amorphous InGaZnO<sub>4</sub> quenched at 3 K/ps, O atom (bonded to 2 In, 1 Ga and 1 Zn; 2.88 Å from the defect) at an O vacancy (charge 0; the missing O was bonded to 2 In and 1 Ga; nearest metals Ga at 1.6 Å, In at 1.8 Å, In at 2.4 Å, Ga at 3.3 Å and Zn at 3.4 Å); r²SCAN (remark: such values missed their lab check; a learned potential made the glass); quadrupole coupling C_Q of ¹⁷O -2.51 MHz; field-gradient asymmetry η 0.88
amorphous In-Ga oxide (In:Ga = 1:1), Ga atom (bonded to 4 O; 3.85 Å from the defect) at interstitial H (charge -1; as H on metal; nearest metals Ga at 1.8 Å, In at 2.0 Å, In at 2.7 Å, In at 3.1 Å and In at 3.4 Å); HSE06 on r2SCAN geometries (remark: such values missed their lab check; a learned potential made the glass; usually not the lowest form at this charge; includes a lasting rearrangement of the glass); quadrupole coupling C_Q of ⁷¹Ga 14.2 MHz
Ge(100)-(2×1) with one Cl on each dimer atom and adsorbed CH<sub>4</sub>, non-dissociative adsorption, θ = 0.78 nm⁻²; rev-vdW-DF2//r2SCAN+rVV10 (remark: not checked against measurements); adsorption energy (negative if bound) -0.09 eV
β-Si3N4(0001) with 6.0 NH2 and 6.0 NH per nm², band of the rock of NH2 bonded to Si (the higher in wavenumber of 2 such; one mode per cell) at the reacting site after the step N-H* + HfCp(NMe2)3 → N-Hf(C5H5)(NMe2)2* + HNMe2, 1.5 nm² cell; r2SCAN+rVV10 (remark: not checked against measurements; the product may have lower forms); infrared intensity (per cell, field normal to the surface) 3.1 km/mol